DFT results

When In1 N1 O1 Zn1 (space group Pmn2₁) is calculated with DFT-r2SCAN, the formation energy is -0.82 eV per atom.

When Be1 Cl1 F1 (space group Pna2₁) is calculated with AFQMC on cohesion (against r²SCAN), the AFQMC correction to the cohesive energy is -0.03 eV per atom.

We ran HSEsol on B1 S3 Y1 (space group Pna2₁) and found that its formation energy is -1.40 eV per atom.

When Ge1 Mn5 O8 (space group Imm2) is calculated with DFT-r2SCAN, the formation energy is -1.92 eV per atom.

When Ba1 Bi2 Mg2 (space group P-3m1) is calculated with HSEsol, the formation energy is -0.79 eV per atom.

When α-AlF3 (space group R-3c) is calculated with DFT-r2SCAN, the mass density is 3.22 g/cm^3 and the energy above the lowest-energy combination of other phases is -3820 meV atom⁻¹. Experiment gives it a density of 3.1 g/cm³ (trigonal).

When Al2 Cu9 Li5 Si4 (space group P3m1) is calculated with DFT-r2SCAN, the formation energy is -0.18 eV per atom.

When O12 Ra1 Rb4 U3 (space group Amm2) (nonmagnetic calculation) is calculated with r²SCAN+rVV10, the volume is 18.5 Å³/atom.

We ran r²SCAN+U ΔSCF estimate, scaled to measurement on ordered Ba₀.₆Sr₀.₄F₂ (space group R-3m) (site: Ba) and found that its estimated E_abs (Eu²⁺, lowest 4f→5d) is 3.10 eV.

We ran HSEsol on K1 P1 Zn1 (space group P6₃/mmc) and found that its computed energy gap is 1.65 eV.

We ran DFT-r2SCAN on Cd1 Cs2 Cu3 Se4 (space group P-4m2) and found that its net magnetization is 0.00 μ_B/atom.

We ran DFT-r2SCAN on Cu2 F7 Rb1 (space group P2/c) and found that its volume is 13.2 Å³/atom.